| crystal | symmetry | method | volumetric mass density [g/cc] | energy above the convex hull of competing phases [meV per atom] | experiment |
|---|---|---|---|---|---|
| Nd<sub>2</sub>WO<sub>6</sub> (neodymium oxytungstate) | P2<sub>1</sub>2<sub>1</sub>2<sub>1</sub> | r²SCAN | 7.36 | -40 | Nd2WO6 (monoclinic, scheelite-related, C2/c): density = 7.55 g/cm³ (single crystal, X-ray density, X-ray diffraction) |